According to r2SCAN, CaTi2SnO6 [Pmc21] has a formation energy of -2.9 eV per atom.
According to r2SCAN, Ca4Co3C5 [P-1] has a formation energy of -0.1 eV per atom.
According to r2SCAN, Ca2PbSi3O9 [P-1] has a formation energy of -3.0 eV per atom.
According to r2SCANh, Pb3Zn3(TeO6)(PO4)2 [P321] has a formation energy of -1.8 eV per atom.